First-principles data

When VMoGe$_4$ (C2/m, monoclinic) is calculated with r²SCAN, the atomic volume is 14.8 A^3/atom.